DFT results

Q: What does DFT-PBEsol give for Li₃Cu₃PAs (P3m1) (ε_[11̄00] = +1%, uniaxial)?
A: The density of states within about 0.2 eV of the Fermi energy is 0.062 states/eV per atom, the E(ε) − E(0) is -0.110 meV atom⁻¹ and the uniaxial normal stress (compression negative) is 0.028 GPa.

Task: estimate the PW91 result for BePbAs₂ (R3m) (ε_[112̄0] = -2.4%, uniaxial).
Answer: density of states within about 0.2 eV of the Fermi energy 0.134 states/eV per atom

Task: estimate the PBEsol+SOC result for HfAl (P4/mmm).
Answer: density of states within about 0.2 eV of the Fermi energy 0.736 states/eV per atom and Fermi velocity averaged over the Fermi surface 5.063 10⁵ m/s

Task: estimate the PW91 result for Si₃CGe₂ (P3m1).
Answer: density of states within about 0.2 eV of the Fermi energy 0.112 states/eV per atom

Q: What does GFN1-xTB (tight binding) give for ZrPt₂Se₆ (P3̄m1) (+2.4% (0001) biaxial strain, out-of-plane dimension fixed) (remark: doubtful: it relaxed to a cell whose proportions differ from the given one's by over 8%)?
A: The density of states within about 0.2 eV of the Fermi energy is 0.772 states/eV per atom, the E(ε) − E(0) is 11.62 meV atom⁻¹ and the average in-plane stress (tensile positive) is 3.582 GPa.

Q: What does DFT-PBEsol give for PtPb₃S₄ (Cmmm)?
A: The density of states within about 0.2 eV of the Fermi energy is 0.335 states/eV per atom.

Q: What does DFT (LDA) give for ordered Si₀.₅Sn₀.₅ (Cm) (under biaxial strain of +0.75% in the (001) plane)?
A: The density of states within about 0.2 eV of the Fermi energy is 0.058 states/eV per atom.

Q: What does DFT-PBEsol give for ordered Ta₀.₅Nb₀.₅N (P6̄m2)?
A: The density of states within about 0.2 eV of the Fermi energy is 0.190 states/eV per atom, the Fermi velocity averaged over the Fermi surface is 4.609 10⁵ m/s, the Hill shear modulus is 221.2 GPa, the Young's modulus E in the Hill approximation is 548.9 GPa, the C11 is 650.5 GPa and the C12 is 228.9 GPa.